DFT results

H interstitial close to the Si(001)/HfO2 interface (0.1 Å into the amorphous HfO2 from interface 2, the lower (001) face of Si against HfO2, bonded to 2 Si at charge +1, bonded to 1 Si at charge -1, Fermi level at the VBM of Si, against H2 molecules) was studied in DFT (r2SCAN) (remark: one site in one model; its rebonding leaves an atom further out short of a bond; not checked against measurements), where its defect formation energy E_f for q = 0 equals 0.84 eV.
one Zr atom on free-standing monolayer h-BN with a 21.8° tilt boundary of pentagons and heptagons, with N-N bonds was studied in RPBE on r²SCAN+rVV10 geometries (remark: not checked against measurements; the highest hop lies on one face, not in the crossing; assumes that the spin changes freely), where its penetration barrier through the sheet from the most stable site equals 4.32 eV.